First-principles data

| compound | symmetry | functional | magnetization M [Bohr magnetons per atom] |
|---|---|---|---|
| Ta₂NbN₃ | P-62m, #189 | r²SCAN | 0.00 |
| Sc₂MoC₂N | Immm, #71 | r²SCAN | 0.00 |
| NaTlF₄ | P4/mmm, #123 | r²SCAN+rVV10 | 0.00 |
| Sb₈Te₃ | R-3m, #166 | r²SCAN+rVV10 | 0.00 |
| KLi₂BO₃ | Amm2, #38 | GGA-PBEsol | 0.00 |
| LiLuTe2 | P-3m1 | r²SCAN+rVV10 | 0.00 |
| KNaAgBi | P4/nmm, #129 | r²SCAN+rVV10 | 0.00 |
| WAl₄ | Cm, #8 | r²SCAN | 0.00 |